Simulation summary

MnIrO4 (space group I41md) was studied in r²SCAN+U, where its product of resistivity and electron mean free path along the least favourable axis equals 50.9 ×10⁻¹⁶ Ω m² and its transport spin polarisation equals 86 %.
Within r2SCAN, Y3ScFe8 (space group R3m) is found to have a local magnetic moment on Sc of -0.78 μ_B.
Y4CuGe8 (space group Pmm2) was studied in r2SCAN, where its real part ε1 of the complex permittivity for 633 nm light equals -1.5 and its imaginary part of the dielectric constant at a wavelength of 633 nm equals 18.
Cs2Ni3VF12 (space group R-3m) was studied in r²SCAN+U, where its valence band edge splitting ΔEv between spin channels equals 0.21 eV and its energy separation between the spin-up and spin-down conduction band minima equals 0.76 eV.
Within r2SCAN, K2CdSi (space group Cmcm) is found to have an energy separation ΔE to the next valence band of 0.73 eV.
Within r2SCAN, Sc4PtZnGa2 (space group R-3m) (remark: metallic, and in good metals electrons carry most of the heat) is found to have a bulk-to-shear modulus ratio of 2.14, a longitudinal sound velocity of 4.90 km s⁻¹, a vt of 2.63 km s⁻¹, a mean sound speed of 2.93 km s⁻¹, a Debye temperature (ΘD) of 331 K and a lower limit of lattice thermal conductivity of 0.81 W/m·K.
Within r2SCAN, Cr5Rh6Ge (space group Immm) is found to have a mean Bader charge on chromium atoms of 0.85 e, a mean Bader charge on rhodium atoms of -0.76 e and a mean Bader charge on germanium atoms of 0.31 e.
Within r2SCAN, K2TlNpO5 (space group Immm) is found to have an average volume per atom of 18.4 Å³/atom.